Simulation summary

SiH3OC(CF3)(CHC(CF3)(O)) on the (100) surface of rhodium was studied in optB88-vdW//rev-vdW-DF2 (remark: the same calculation in rev-vdW-DF2 missed its lab check; some starts fell apart, so it may be short-lived), where its E_ads (negative if bound) equals -2.79 eV and its formation energy with gas-phase H2O, CH4, SiH4, HF and H2 molecules as reference equals 6.43 eV. Within HSE06, an O vacancy near the SiO2 interface on the polar faces of 4H-SiC (model 3) (5.3 Å into the amorphous SiO2 from interface 1, the Si face, (0001), of 4H-SiC against SiO2, at a site bonded to 2 Si, Fermi level at the VBM of 4H-SiC, against O2 molecules) (remark: one site in one model; not checked against measurements) is found to have a defect formation energy in charge state +1 of 5.93 eV and a defect formation energy in charge state 0 of 5.90 eV. An O atom (bonded to 2 In and 1 Ga; 3.22 Å from the defect) at interstitial H (charge +1; as a hydroxyl; nearest metals Ga at 2.4 Å, Ga at 2.6 Å, Ga at 2.6 Å, In at 2.6 Å and In at 2.9 Å) in amorphous In-Ga-Zn oxide (In:Ga:Zn = 3:2:1) was studied in LAK on r2SCAN geometries (remark: such values missed their lab check; a learned potential made the glass), where its electric quadrupole coupling constant C_Q of the O-17 nucleus equals 4.48 MHz. Diffusion of interstitial phosphorus in TiAlN2 (I4_1/amd) (P replacing N at rest, the N atom expelled, D along [001] (slowest direction)) was studied in r2SCAN + harmonic transition-state theory (remark: not checked against measurements; the small cell strains the interstitial, raising its energy; the small cell strains the saddle, raising its energy; one saddle of the network is mostly a move of host atoms, with an assumed prefactor; most of the impurity would be trapped at vacancies, so a measured diffusivity would be lower), where its log₁₀[D(100 °C)/(m² s⁻¹)] equals -38.3, its log₁₀[D(400 °C)/(m² s⁻¹)] equals -24.2, its log₁₀[D(800 °C)/(m² s⁻¹)] equals -17.7, its effective activation energy of diffusivity, −k_B d(ln D)/d(1/T), at 400 °C equals 2.34 eV and its log₁₀ of the diffusivity prefactor in m²/s at 400 °C equals -6.7. Within PBEsol, Co at the Σ3(111)[1-10] coherent twin boundary in fcc Ir (substitutional (Ir replaced), solute loading 1.3 atoms per nm²) is found to have a Co dopant magnetic moment of 1.38 μ_B. An ordered monolayer of the silanetriol C4H12O3Si (O-H* + R-Si(OH)3 → O-Si(OH)2R* + H2O, R = butyl) on 4H-SiC(0001), with one OH on each top Si atom (3.49 molecules per nm², 2 per cell) was studied in BEEF-vdW on rev-vdW-DF2 geometries (remark: not checked against measurements; on the hexagonally stacked one of this polytype's two terraces; the silanes aren't cross-linked), where its reaction energy per molecule relative to the uncoated surface and gas-phase molecules (negative = favorable) equals -0.24 eV. An O atom (neighbours Ga at 1.85 Å (which has 4 O), In at 2.09 Å (5 O), In at 2.21 Å (5 O); 2.16 Å from the defect) at an O vacancy (charge +1; the missing O was bonded to 1 In and 2 Ga; nearest metals Ga at 1.8 Å, In at 2.0 Å, Ga at 2.2 Å, Zn at 3.0 Å and In at 3.2 Å) in amorphous InGaZnO_x (In/Ga/Zn molar ratio 2/3/1) was studied in r2SCAN (remark: not checked against measurements; a learned potential made the glass; this form is never the stable one in HSE06), where its isotropic ¹⁷O hyperfine constant a_iso equals -54.1 MHz, its principal ¹⁷O HFCC (smallest in magnitude) equals -42.1 MHz, its ¹⁷O hyperfine principal value (intermediate in magnitude) equals -42.3 MHz and its principal ¹⁷O HFCC (largest in magnitude) equals -77.9 MHz. Ir on Ge's site in rutile GeO2 (P42/mnm) (in its lowest form at each charge) was studied in r2SCAN (remark: the supercell may bias an open shell's anisotropy; not checked against measurements), where its ∂E^f/∂ε_biax, (001) plane, tensile ε > 0, q = +1, E_F = VBM equals -36 meV/% and its ∂E_form/∂ε for [100] uniaxial loading with free lateral relaxation, tensile strain positive, charge +1, Fermi energy at the VBM equals -9 meV/%. Within RPBE on r2SCAN+rVV10 geometries, a shorted capacitor of polar (Pca21) ZrO2 (001) between Mo(110) electrodes (8 cation planes thick, bcc Mo strained to fit the film, abrupt single-domain model, polarization counted from cubic fluorite, with 1/2 H added for each outermost cation at its top interface, polarized away from the top interface) (remark: not checked against measurements; includes any change in the interface's reconstruction) is found to have a ΔE relative to the stoichiometric interface, H2 reference at 0 K, uncorrected of -0.18 eV per H added. Within r2SCAN, Fe_Al in vanadium aluminum carbide (V2AlC) (P6_3/mmc) (remark: not checked against measurements) is found to have a defect formation energy of dissolved Fe, chemical potentials fixed by bulk Fe and bulk Al of 1.08 eV. Within r2SCAN+rVV10, the polar Pca2₁ phase of HfO2 with 6.25 cat.% Sc and compensating vacancies on 1.56% of O sites (+2% biaxial strain relative to the polar phase's (111) plane, lowest-energy orientation for this phase, one Hf30Sc2O63 SQS cell) (remark: not checked against measurements) is found to have a theoretical E_g (counting any defect levels) of 3.97 eV. Within ωB97M-V/SMD//B3LYP-D4, Ga(NH2)2(NH3)-NHGa(NH2)2(NH3) (GaN cluster model) + F⁻ at TS1 of aqueous Ga-N bond cleavage (3 further explicit waters, etchant at 1 mol/L, a path on which the metal first binds the new group; at this point: Ga-F forms) is found to have a Wiberg bond index (WBI) for the Ga-N bond to the departing group of 0.48, an IAO charge on the central Ga atom of 1.20 e, an IAO atomic charge on the departing N atom of -0.93 e and a forming-bond Ga–F Wiberg index of 0.19. Within r2SCAN-D4//ωB97X-D3(BJ), the gas-phase reaction ScCl3(pyridine) + e⁻ → ScCl2(pyridine)⁺ + Cl⁻ + e⁻ (py: pyridine) (remark: not checked against measurements) is found to have a thermodynamic energy threshold E_thr at 0 K of 7.44 eV. Within r2SCAN ΔSCF, the metal atom (of those within 4 Å) whose 1s level changes most at interstitial H (charge +1) in InGaZnO4 (amorphous) (remark: not checked against measurements; a learned potential made the glass; without the cell's charged background, about 0.2 eV higher per unit of positive charge; some sites include a lasting rearrangement of the glass) is found to have an In 3d CLS (min. of 13 In sites, site BE minus average In BE in the defect-free film) of -0.62 eV, a highest In 3d core-level shift among 13 In sites, relative to the mean In 3d binding energy of the defect-free film of 0.62 eV and an average In 3d chemical shift for indium bonded to 6 O (6 sites, relative to the mean indium binding energy in the defect-free film) of -0.11 eV. Within r2SCAN+rVV10, the etch step (*Ge)2Ge(OH)2 + H2O(g) + NH3(g) → (*Ge)Ge(OH)3 + *GeH + NH3(g) (H2O breaking the Ge-Ge back bond, with NH3 as the proton's relay; once the site has reacted with 1 H2O) on H/Ge(111) at a coverage of one H on every top-layer Ge atom (1.25 nm² surface cell) (remark: not checked against measurements) is found to have an energy of co-adsorption of both molecules prior to reaction (exothermic negative) of -0.98 eV, a reaction energy ΔE_r (free reactants → free products) of 0.19 eV, a reaction energy before product desorption (relative to isolated reactants) of -0.01 eV and a desorption energy E_des of the volatile product of 0.20 eV. Within PBEsol on HSE06 geometries, Li on Al's site next to S on N's site in wurtzite AlN (P63mc) (charge +1, spin 1, about Cs symmetry, nucleus: Al with 4 N at 1.87 to 1.89 Å, 1.89 Å from the atom with the most spin, mean of 4 alike) (remark: the isotropic part lacks core polarization) is found to have an isotropic component of the aluminum-27 hyperfine interaction of -10.8 MHz and a ²⁷Al dipolar hyperfine coupling b (A_∥ = a_iso + 2b) of 0.35 MHz. a C dangling bond (backed by three C) with added H near the interface of SiO2 on diamond(111) (0.9 Å into the diamond from interface 1) was studied in r2SCAN (remark: one site in one model; a lower structure may be missing; not checked against measurements), where its binding energy (positive if bound) relative to interstitial H 3.0 Å into the diamond (Fermi level at the VBM of diamond) equals 6.02 eV, its binding energy (positive if bound) relative to interstitial H 3.0 Å into the diamond (Fermi level at mid-gap of diamond) equals 6.97 eV and its binding energy (positive if bound) relative to interstitial H 3.0 Å into the diamond (Fermi level at the CBM of diamond) equals 4.28 eV. An ordered monolayer of the carboxylic acid C11H5F17O2 (R-COOH → RCOO* + ½ H2, R = 1H,1H,2H,2H-perfluorodecyl) on bare W(110) (2.36 molecules per nm², 1 per cell) was studied in BEEF-vdW on rev-vdW-DF2 geometries (remark: not checked against measurements; a carboxylate has bent over, and binds through its carbon too), where its reaction energy per molecule relative to the uncoated surface and gas-phase molecules (negative = favorable) equals -2.45 eV. Within r2SCAN+rVV10, (001)-oriented polar orthorhombic Hf0.5Zr0.5O2 (space group Pca2_1) between short-circuited titanium-terminated TiN(111) electrodes (8 cation planes thick, ordered alloy, rock-salt TiN strained to fit the film, abrupt single-domain model, polarization counted from cubic fluorite, with W in place of all the outermost cations and 1 O added for each outermost cation at its top interface, polarized toward the top interface) (remark: not checked against measurements; sensitive to spin) is found to have an electric displacement field (D) at the film midplane of 68.0 μC cm⁻². An N atom (in a molecule with no bond to the surface; bonded to 2 C and Si; accepting an H bond from O; one of 2 alike) of intact adsorbed SiH2(NMe2)2 on (101)-oriented α-cristobalite SiO2 with a single-silanol surface concentration of 4.9 × 10¹⁴ cm⁻² (θ = 0.61 nm⁻²) was studied in PBEsol ΔSCF on r2SCAN+rVV10 geometries (remark: not checked against measurements), where its core-level N 1s binding-energy shift (relative to N bonded to 2 C and Si in gaseous SiH2(NMe2)2) equals 0.67 eV. the Ge_2Si≡Ge• defect near the interface of SiO2 on unstrained Si0.25Ge0.75(001) (0.5 Å into the Si0.25Ge0.75 from interface 2, total charge 0, reaction: Ge-H + HF → Ge-F + H2) was studied in HISS + transition-state theory with a kT/h prefactor (remark: one path at one site in one model; the products have a lower arrangement; not checked against measurements), where its decadic logarithm of the ZPVE-corrected rate constant of the reverse reaction in s⁻¹ at 125 °C equals -1.9 and its decadic logarithm of the ZPVE-corrected rate constant of the reverse reaction in s⁻¹ at 400 °C equals 4.4. Within rev-vdW-DF2, atomic S on the TiN(100) surface (S coverage 1.4 atoms/nm², lowest-energy site) is found to have a lowest of the three vibrational frequencies of S (host atoms fixed) of 86 cm^-1, a ν_mid(S) (middle of 3 modes, fixed host) of 91 cm^-1 and a vibrational wavenumber of S in the frozen host (highest of its three modes) of 396 cm^-1. Within r2SCAN, Cd_Y in rhombohedral yttrium oxyfluoride is found to have a number of singly occupied orbitals in the +1 charge state of 0.0, a number of singly occupied orbitals in the 0 charge state of 1, a number of singly occupied orbitals in the -1 charge state of 0.0, a number of singly occupied orbitals in the -3 charge state of 0.0, a number of singly occupied orbitals in the -4 charge state of 1 and a Cd site-projected magnetic moment inside the PAW augmentation sphere, defect charge 0 of 0.03 μ_B. Within PBEsol on HSE06 geometries, La on Zr's site next to a vacancy of O in monoclinic ZrO2 (P21/c) (charge 0, spin 1/2, on the O site with 3 Zr at a mean 2.09 Å, about C1 symmetry, nucleus: O with 4 Zr at 2.15 to 2.33 Å, 2.15 Å from the atom with the most spin) is found to have an a_iso(¹⁷O) of -6.84 MHz, a uniaxial hyperfine constant b of the oxygen-17 nucleus (A∥ = a + 2b) of -4.02 MHz, a ¹⁷O NQCC of 0.52 MHz and an atomic spin population (Voronoi partitioning) of 0.073 electrons. a SnSiSSe monolayer of the SnS structure type whose top side carries Si and Se and whose bottom side carries Sn and S (initialized with a polar distortion and relaxed) was studied in r2SCAN+rVV10 (remark: not checked against measurements; another form is lower than the polar one), where its theoretical E_g equals 1.10 eV. An O atom (bonded to 2 Ga and 1 Zn; 3.92 Å from the defect) at interstitial H (charge +1; as a hydroxyl; nearest metals Ga at 2.3 Å, Ga at 2.5 Å, Zn at 2.6 Å, Ga at 2.6 Å and Zn at 3.1 Å) in amorphous oxide of Ga and Zn in the atomic ratio 5:1 was studied in r2SCAN (remark: such values missed their lab check; a learned potential made the glass), where its electric quadrupole coupling constant C_Q of the O-17 nucleus equals 5.14 MHz and its asymmetry η_Q of the quadrupole coupling tensor equals 0.35. Within r2SCAN+rVV10//rev-vdW-DF2, the reaction Ta(N(CH3)2)2* → Ta(N(CH3)2)* + N(CH3)2* on Al-terminated Al3Ta(110) precovered with 17.2 Al per nm² (surface cell area 1.4 nm²) (remark: the same calculation in rev-vdW-DF2 missed its lab check on clean surfaces' barriers; a lower path, on which other bonds change too, may exist; the clean surface was searched harder than the layer) is found to have a transition-state energy relative to that on the clean surface, both referenced to the gas phase of 0.03 eV. Within optB86b-vdW on r2SCAN geometries, vacancy-assisted sodium migration in ruthenium monosilicide (RuSi) (Pm-3m) (occupying the Si lattice site, associated with a missing Si atom) (remark: not checked against measurements; may not be converged with the cell's size) is found to have a binding energy of the solute–vacancy pair (positive values mean binding) of -0.30 eV. Within r2SCAN ΔSCF on r2SCAN+rVV10 geometries, a C atom (in C2H5Al; bonded to 2 H and Al) of the adsorbed product of the step O-AlMe2* + O → O-AlMe(CH2)* + OH (earlier: AlMe3 monomer binds at O-H and loses Me as CH4) on hydroxylated α-Al2O3(0001) (15.3 bridging OH/nm²) (θ = 0.73 nm⁻²) (remark: not checked against measurements; the product may have lower forms; about the mean of a spin-split line) is found to have a C 1s XPS binding energy shift due to initial-state effects, relative to C attached to 3 H and Al in trimethylaluminum (TMA) vapor of -0.38 eV. Ti migration along the hcp Ru (10-12)[1-210] symmetric tilt GB was studied in RPBE (remark: the same calculation in r2SCAN missed its lab check), where its activation energy Q for diffusion parallel to [1-210], incl. any defect formation equals 3.46 eV and its activation energy Q for diffusion parallel to [10-1-1], incl. any defect formation equals 3.89 eV. Within r2SCAN, an In atom (bonded to 4 O and 1 H; to 5 O without the defect; 2.37 Å from the defect) at an O vacancy holding one H (charge +1; as H on metal; the missing O was bonded to 4 In; nearest metals In at 2.0 Å, In at 2.3 Å, In at 2.4 Å, In at 2.8 Å and In at 4.0 Å) in In2O3 (amorphous) (remark: not checked against measurements; a learned potential made the glass; without the cell's charged background, about 0.2 eV higher per unit of positive charge; with the core hole its sign may differ) is found to have an initial-state In 1s core-level binding energy shift relative to the In average in the defect-free film of 0.35 eV and an initial-state ΔBE(In 1s) vs. the same atom without the defect of 0.48 eV. The reaction ZnEt* → Zn* + Et* (further dissociation; following ZnEt2 → ZnEt* + Et*; the grafted Zn is bonded to three Pt of the surface) on bare Pt(111) surface (1.07 nm² surface cell) was studied in rev-vdW-DF2//r2SCAN+rVV10 (remark: not checked against measurements; its electronic state is in doubt), where its reaction energy (negative = exothermic) equals -0.06 eV.